A15 RhCr₃ by DFT (PBEsol) -> DOS near EF (about ±0.4 eV) 1.417 states/eV per atom